Calculated properties

transition-state theory with Eckart tunneling on PBE0-D3(BJ)//ωB97X-D3(BJ) run on gas-phase reaction Ru(acac)2(CO) + C6H5OH → RuH(OC6H5)(acac)2(CO), second reactant: a molecular model of a phenolic hydroxyl; surface modeled: an oxidised carbon mask, or a resist; acac: acetylacetonate (remark: not checked against measurements; in ωB97M-V at 300 °C it's limited by the product's own Gibbs energy, so only an upper bound; a species has a lower, rearranged form; needs a change of spin, so may be far slower; a path in another spin may be far faster; the path may end in a higher isomer of the product; a species is a high-lying triplet, not what would really form) finished: log10 k (k in cm³ molecule⁻¹ s⁻¹, 100 °C, singlet path, high-pressure limit) = -40.5, log10 k (k in cm³ molecule⁻¹ s⁻¹, 200 °C, singlet path, high-pressure limit) = -34.9, log10 k (k in cm³ molecule⁻¹ s⁻¹, 300 °C, singlet path, high-pressure limit) = -31.2, log10 k (k in cm³ molecule⁻¹ s⁻¹, 400 °C, singlet path, high-pressure limit) = -28.6
transition-state theory on RPBE//r2SCAN+rVV10 run on otherwise clean Si(001)-2×1 with one C atom substituted at the nearest equivalent top-layer site that is not bonded to the site, reaction PH2* → PH* + H* (decomposition of an adsorbed fragment; the group's H moves to a surface Si atom that is two bonds from its site) at the two atoms of one dimer (Si-PH2 and Si-H), surface cell area 2.36 nm² (remark: r2SCAN+rVV10 missed its lab check on barriers; a bare dimer is flat rather than buckled in some state) finished: log10 k (k in s⁻¹) at 400 °C = 5.1, log10 k (k in s⁻¹) at 600 °C = 6.8, log10 k (k in s⁻¹) at 800 °C = 7.9, log10 k (k in s⁻¹) at 1000 °C = 8.6
optB88-vdW//rev-vdW-DF2 run on adsorbed SiH4 on Si-terminated TaSi2(10-12) carrying 7.9 pre-adsorbed Br per nm², 1.53 nm² surface supercell (remark: the same calculation in rev-vdW-DF2 missed its lab check on clean surfaces; the surface itself rearranges; it may split as it lands; an adsorbed state may be short-lived; the layer has a lower arrangement that the search missed; may include a further rebuilding of the surface; the clean surface was searched harder than the layer; it binds differently on the clean surface) finished: adsorption energy difference from the bare surface (positive if weaker) = 0.37 eV
hybrid DFT (HSE06) run on diamond cubic Si [Fd-3m], Al on Si's site next to Au on Si's site, charge 0, spin 1, about C3v symmetry, nucleus: Si with 3 Si at 2.34 to 2.36 Å and 1 Au at 2.42 Å, 2.42 Å from the atom with the most spin, mean of 3 alike (remark: the ground state is unsure; the isotropic part lacks core polarization) finished: ²⁹Si HFC A_xx (principal value of smallest magnitude) = -19.6 MHz, intermediate-magnitude principal value of the ²⁹Si hyperfine tensor = -20.2 MHz, ²⁹Si HF tensor principal value A_ii (largest in magnitude) = -64.8 MHz
DFT (PBEsol) run on single Cl atom adsorbed on Hf(0001) (remark: not checked against measurements) finished: E_ad, free-atom reference (negative for exothermic adsorption) = -5.264 eV
DFT (r2SCAN) run on Si2N2O [Cmc21], Al on Si's site next to C on N's site, charge 0, C1 symmetry, local vibrational mode: the only one, in a phonon gap (remark: its lab check passed, but had no case like this) finished: Δω_harm (¹²C→¹³C at defect C) = -22.5 cm^-1
HSE06 on r2SCAN geometries run on amorphous InGaZnO4 quenched at 3 K/ps, O atom (bonded to 3 In and 1 Ga; 2.77 Å from the defect) at an O vacancy holding one H (charge +1; as H on metal; the missing O was bonded to 1 In, 1 Ga and 1 Zn; nearest metals Zn at 1.8 Å, In at 2.0 Å, Ga at 2.5 Å, Ga at 3.3 Å and In at 3.7 Å) (remark: such values missed their lab check; a learned potential made the glass) finished: electric quadrupole coupling constant C_Q of the O-17 nucleus = -1.72 MHz
r2SCAN+rVV10 run on polar orthorhombic (Pca21) ZrO2 with Sr on 6.25% of the cation sites and compensating vacancies on 3.12% of the O sites, (001) film at +2% biaxial strain, one quasi-random Zr30Sr2O62 cell, uniform polarization reversal with oxygen crossing the cation planes, through Pbcm finished: average anion displacement relative to the cations = 0.727 Å, path-averaged Z* per anion = -2.05 e
harmonic transition-state theory on r2SCAN+rVV10//rev-vdW-DF2 run on loss of one O atom from adsorbed HCHO to the Mo(110) surface, leaving CH2* and O*, at an oxygen precoverage of 10.7 atoms per nm², 1.12 nm² surface supercell (remark: the same calculation in rev-vdW-DF2 missed its lab check on clean surfaces' barriers; the layer has a lower arrangement that the search missed) finished: log10 of the rate constant of the forward reaction in s⁻¹ at 200 °C = 3.3, log10 of the rate constant of the forward reaction in s⁻¹ at 300 °C = 5.1, log10 of the rate constant of the forward reaction in s⁻¹ at 400 °C = 6.3
binary-encounter-Bethe (BEB) theory on G0W0 levels//ωB97X-D3(BJ) run on gaseous PH(SiH3), name: hydrido(silyl)phosphorus (remark: not checked against measurements) finished: total ionization cross section at an incident electron energy of 10 eV = 0.0431 Å², total ionization cross section at an incident electron energy of 12 eV = 0.549 Å², total ionization cross section at an incident electron energy of 15 eV = 2.02 Å², total ionization cross section at an incident electron energy of 20 eV = 4.40 Å², total ionization cross section at an incident electron energy of 30 eV = 7.41 Å², total ionization cross section at an incident electron energy of 50 eV = 9.07 Å²
HSE06 (partly with r2SCAN force constants) + T-matrix run on wurtzite AlN [P63mc], Au on Al's site, charge -2 (remark: not checked against measurements; the defect's scattering is probably a little low; a charged defect's resonance can depend on the cell's size; from a small supercell, whose images affect the defect strongly) finished: lowest frequency of resonant phonon scattering, identified from phase shifts, sharp or broad = 1.2 THz
DFT (PBEsol) run on ruthenia [#136], rutile-type, tension parallel to [100] (other stress components fully relaxed) (remark: not checked against measurements; in r2SCAN an instability sets in before the peak) finished: ε_eng at peak tensile stress = 28.8 %
DFT (PBEsol) run on hydroxylated (101) face of α-cristobalite SiO2 with 4.9 OH nm⁻² present as single silanols, band of the bend of OH bonded to Si (mixed with the Si-O stretch of OH bonded to Si; motion of the slab's own bonds; 3 modes per cell) at the reacting site before the step O-H* + Hf(OiPr)4 → O-Hf(OiPr)3* + iPrOH, 1.6 nm² supercell (remark: such values missed their lab check in r2SCAN+rVV10) finished: harmonic vibrational frequency (intensity-weighted average) = 992 cm^-1
rev-vdW-DF2//r2SCAN+rVV10 run on hydroxylated m-HfO2(001) with 7.6 bridging OH per nm², reaction O-AlMe(OiPr)* + H2O → O-Al(OH)(OiPr)* + CH4 (co-reactant's ligand exchange; following O-H* + AlMe2(OiPr) → O-AlMe(OiPr)* + CH4; the grafted Al is bonded to two O and one OH of the surface), 1.06 nm² surface cell (remark: not checked against measurements) finished: reactant adsorption energy (negative if bound) = -0.98 eV, net energy change from isolated reactants to isolated products = -1.51 eV, ΔE_rxn from separated reactants to products still adsorbed on the surface = -1.76 eV, energy cost of releasing the product molecule from the surface into the gas phase = 0.25 eV
r2SCAN+rVV10//rev-vdW-DF2 run on C/Ir(100) adlayer system with atomic C, 1.19 nm² surface supercell finished: adlayer formation energy per adsorbate at 0.8/nm², with gaseous CH4 and H2 as reference states = 0.93 eV, adlayer formation energy per adsorbate at 3.4/nm², with gaseous CH4 and H2 as reference states = 0.92 eV, adlayer formation energy per adsorbate at 5.0/nm², with gaseous CH4 and H2 as reference states = 1.01 eV, adlayer formation energy per adsorbate at 6.7/nm², with gaseous CH4 and H2 as reference states = 1.06 eV
DFT (r2SCAN) run on C on O's site near the interface of amorphous HfO2 on amorphous InGa3Zn2O8, 6.8 Å into the amorphous InGa3Zn2O8 from interface 2 (remark: one site in one model; shallow levels aren't counted; the defect moves or rebonds away from this site) finished: charge state stable throughout the band gap of amorphous InGa3Zn2O8 = 6 e
DFT (r2SCAN) run on iridium interstitial in amorphous Zn2SiO4, charge: 0, configurational average over supercells (remark: not checked against measurements; a learned potential made the glass; charge or spin leaves the guest in some cells) finished: E_m (10 Å, from lowest-energy site) = 2.48 eV
PBEsol on HSE06 geometries run on h-boron nitride [#194], silicon replacing boron, q = 0, S = 1/2, nearly C_3v, lattice parameters fixed at experimental values finished: integrated spin density summed over all B sites = 0.14 electrons, integrated spin density summed over all N sites = 0.32 electrons, integrated spin density summed over all Si sites = 0.55 electrons
DFT (r2SCAN) run on bcc W Σ5 (310)[001] symmetrical tilt grain boundary with Ti impurity, W substitutional site, 2.1 Å off the boundary plane, 1 solute/0.79 nm² (remark: this method missed its lab check) finished: energy change on moving the solute from a substitutional site in bulk W to the segregation site = 0.26 eV
DFT (r2SCAN) run on amorphous InGaO_x (In/Ga = 2/1), In atom (bonded to 7 O; 3.64 Å from the defect) at an O vacancy with one H 2.8 Å away (charge -1; as H on metal; the missing O was bonded to 2 In and 2 Ga; the metals nearest to the vacant site are In at 1.8 Å, Ga at 1.9 Å, In at 2.2 Å, Ga at 2.5 Å and Ga at 3.6 Å) (remark: such values missed their lab check, which had only other elements; a learned potential made the glass; metals trap two of the electrons, and in HSE06 such forms are almost never as stable as charge +1; includes a lasting rearrangement of the glass) finished: ¹¹⁵In C_Q = -231 MHz, quadrupolar asymmetry parameter η_Q = 0.56
r2SCAN ΔSCF on r2SCAN+rVV10 geometries run on hydroxyl-covered hexagonal La2O3(0001) bearing 10.0 OH groups per square nanometer, O atom (in C2H6AlO; bonded to H and Al, and to La of the surface; accepting 2 H bonds from O) of the adsorbed product of the step O-AlEt2* + H2O → O-AlEt(OH)* + C2H6 (earlier: AlEt3 monomer binds at O-H and loses Et as C2H6), adsorbed at an areal density of 0.83/nm² (remark: not checked against measurements; one of several forms of this termination; the surface is metastable, as it has a lower form; the product may have lower forms) finished: O 1s CLS in the initial-state approximation, relative to O bonded to 2 H in an isolated H2O molecule = -1.29 eV
HSE06 ΔSCF on r2SCAN+rVV10 geometries run on hydroxylated m-ZrO2(-111) at a bridging OH coverage of 4.5 nm⁻², C atom (bonded to 2 H, N and C) of intact adsorbed BuNH2, adsorbed at an areal density of 0.75/nm² (remark: not checked against measurements; a bond of the surface opens) finished: core-level C 1s binding-energy shift (relative to C bonded to 2 H, N and C in gaseous BuNH2) = -0.72 eV
HSE06 on r2SCAN geometries run on amorphous GaZnO_x (Ga/Zn = 1/1), O atom (bonded to 2 Ga and 2 Zn; to 1 Ga and 2 Zn without the defect; 1.99 Å from the defect) at an O vacancy holding two H (charge +2; as one H on metal and a hydroxyl; the missing O was bonded to 2 Ga and 1 Zn; nearest metals Ga at 1.5 Å, Zn at 2.4 Å, Ga at 2.5 Å, Zn at 3.1 Å and Zn at 3.3 Å) (remark: such values missed their lab check; a learned potential made the glass) finished: electric quadrupole coupling constant C_Q of the O-17 nucleus = -1.93 MHz
r2SCAN+rVV10//rev-vdW-DF2 run on Rh(CO)2* fragmentation step giving Rh(CO)* + CO* on an Rh(100) slab (remark: this method puts whole depositions too far uphill) finished: ΔE of reaction with adsorbates at infinite separation = 0.11 eV
DFT (r2SCAN) run on oxygen vacancy (V_O) close to the interface between amorphous HfO2 and amorphous In3GaZn2O8, 2.0 Å into the amorphous In3GaZn2O8 from interface 2, total charge 0, reaction: the O vacancy + H2 → 2 H on its cations (remark: one path at one site in one model; only one step of a longer route, starting from an intermediate; not checked against measurements) finished: activation energy of the forward reaction = 0.61 eV, reverse activation energy = 0.79 eV, ΔE = E_final − E_initial = -0.18 eV
DFT (PBEsol) run on Nb at the Rh(111)/α-quartz SiO2(0001) coincidence interface with O-terminated SiO2, 0.81 nm² of interface per solute atom, surface cell ratio 13:4, relative rotation 13.9°, residual SiO2 strain -1.5% / -1.5% (remark: not checked against measurements; an idealized interface, with no sites tried inside the SiO2; may depend strongly on the coverage) finished: energy change on moving the solute from a substitutional site in bulk Rh to the most stable segregation site = -2.22 eV
DFT (r2SCAN) run on tetragonal germanium(IV) oxide, germanium vacancy defect, N↑ − N↓ equivalent to 1 μB at q = -3 and 0 μB at q = -4 (remark: from an extrapolated curve; such barriers missed their lab check, and real ones can be far lower) finished: classical barrier for hole capture at charge state -4 (configuration-coordinate diagram) = 0.35 eV
LAK on r2SCAN geometries run on amorphous In2O3, In atom (bonded to 5 O; 3.70 Å from the defect) at interstitial H (charge +1; as a hydroxyl; nearest metals In at 2.5 Å, In at 2.6 Å, In at 2.6 Å, In at 3.0 Å and In at 3.4 Å) (remark: such values missed their lab check, which had only other elements; a learned potential made the glass) finished: ¹¹⁵In C_Q = 144 MHz
HISS + transition-state theory with r2SCAN prefactors run on amorphous indium gallium zinc oxide (In:Ga:Zn = 2:2:1 in atomic ratio) with interstitial chlorine, averaged over sites (remark: a learned potential made the glass; not checked against measurements; a lower hop is often missed; one hop doesn't show how mobile it is) finished: log10 of the Cl hopping rate in s⁻¹ over the lowest barrier, charge state -1, at 100 °C = -7.5, log10 of the Cl hopping rate in s⁻¹ over the lowest barrier, charge state -1, at 250 °C = -1.8, log10 of the Cl hopping rate in s⁻¹ over the lowest barrier, charge state -1, at 400 °C = 1.4
ωB97M-V/C-PCM//B3LYP-D4 run on H2O2-induced oxidation in water of the Zn–Se linkage in a Zn(OH)(H2O)2–SeH cluster representing ZnSe, 3 additional explicit waters, etchant concentration 1 mol L⁻¹, via a stepwise oxidation mechanism, not the lowest route located (remark: this method missed its lab check; rough, as a constrained structure stands in for a saddle; probably too high, as this functional overestimates saddles with a long O-O bond; the metal has fewer neighbors than in many solids, so may react far more easily than its film; the metal may hold too few waters; ωB97M-V's barriers on metals are below measured ones) finished: activation free energy at 25 °C (largest rise from the reactants or any earlier minimum) = 117.8 kJ/mol
r2SCAN+rVV10 run on unsupported 6-cation-layer ZrO2 (001) slab cleaved from the monoclinic P21/c phase, 2×1 in-plane supercell, bare slab, 1 Be replacing Zr plus 1 O vacancy in a 54 Å² cell, dopants in the film's middle layers (remark: not checked against measurements; the doped film is only metastable) finished: ΔE_sol per Be, B4 BeO → m-ZrO2 = 2.505 eV per Be, absolute change in vacuum-level offset upon doping = 0.27 eV
PW6B95-D3(BJ) on a saddle from the learned potential OrbMol-v2 run on reaction of WCl4I2 with HI to form WCl3I3 and HCl in the gas phase (remark: not checked against measurements; DFT didn't confirm this saddle) finished: singlet TS electronic energy with respect to the isolated reactants = 95.2 kJ/mol